First-principles data

Compound  Space group  System  Method  Remark  Result
additional Ta atom in F-doped silica glass (SiOF) with 7% F  -  εF = Eg/2, referenced to the VBM  PBEsol on r²SCAN geometries  not checked against measurements; the glass is a bond-switching model; no lower charge was tried  ground-state charge state 1 e
carborundum  P6₃mc, #186  interstitial O at the core of the basal 30° Shockley partial dislocation with Si core atoms, 4H polytype, Burgers vector 1/3⟨1-100⟩, line along ⟨11-20⟩, glide plane (0001), core structure: glide set, with its core atoms paired along the line, one defect per 12.3 Å of line  HSE06 on r²SCAN geometries  not checked against measurements  ground-state charge of the core-segregated defect with EF at the middle of the band gap 0.00 e; ground-state charge of the defect in bulk material away from the dislocation, EF at the middle of the band gap 0.00 e; charge transition level ε(0/-2) in the bulk, relative to the VBM 2.50 eV
aluminium arsenide  F4̄3m, #216  As-on-Al substitution in the As core of the 90° partial dislocation (Shockley type), Burgers vector 1/6⟨112⟩, line along ⟨110⟩, glide plane (111), core structure: glide set, with the double-period reconstruction, one defect per 16.1 Å of line  HSE06 on r²SCAN geometries  not checked against measurements  ground-state charge of the core-segregated defect with EF at the middle of the band gap 0.00 e; ground-state charge of the defect in bulk material away from the dislocation, EF at the middle of the band gap 1 e; (0/-1) transition level above the bulk valence band maximum for the defect at the dislocation core 1.06 eV; (-1/-2) transition level above the bulk valence band maximum for the defect at the dislocation core 1.15 eV; charge transition level ε(+2/+1) in the bulk, relative to the VBM 0.69 eV; charge transition level ε(+1/0) in the bulk, relative to the VBM 1.13 eV
additional titanium atom in the amorphous La₂O₃ matrix  -  εF = Eg/2, referenced to the VBM  PBEsol on r²SCAN geometries  not checked against measurements; a learned potential made the glass; this method may prefer other sites  ground-state charge state 4 e
additional Sr atom dissolved in a-SiC:H (42% H)  -  εF = Eg/2, referenced to the VBM  HSE06 on r²SCAN geometries  not checked against measurements; the glass is a bond-switching model; no lower charge was tried  ground-state charge state 0.00 e
gallium(III) arsenide  F4̄3m, #216  As-site Se impurity at the Lomer edge dislocation with Ga core, Burgers vector 1/2⟨110⟩, line along ⟨110⟩, glide plane (001), core structure: 5/7 ring, one defect per 16.0 Å of line  HSE06 on r²SCAN geometries  not checked against measurements; the crystal between the cell's cores is strongly sheared  thermodynamically stable defect charge state at the core, EF at 47% of the band gap above the VBM 1 e; stable q (bulk site, EF 47% of the way from VBM to CBM) 1 e
an extra Zn atom in amorphous Si2N2O  -  Fermi level at mid-gap  HSE06 on r²SCAN geometries  not checked against measurements; a learned potential made the glass; no lower charge was tried; the guest binds to a flaw of the glass in some cells  ground-state charge state 0.00 e
germanium  Fd3̄m, #227  substitutional Ag on the Ge site at the 30° Shockley partial dislocation, Burgers vector 1/6⟨112⟩, line along ⟨110⟩, glide plane (111), core structure: glide set, with its core atoms paired along the line, one defect per 16.1 Å of line  HSE06 on r²SCAN geometries  not checked against measurements; an electronic state is unsure  ground-state charge of the core-segregated defect with EF at the middle of the band gap -1 e; ground-state charge of the defect in bulk material away from the dislocation, EF at the middle of the band gap -1 e; charge transition level ε(+1/0) in the bulk, relative to the VBM 0.10 eV; charge transition level ε(0/-1) in the bulk, relative to the VBM 0.21 eV; charge transition level ε(-1/-2) in the bulk, relative to the VBM 0.53 eV; charge transition level ε(-2/-3) in the bulk, relative to the VBM 0.71 eV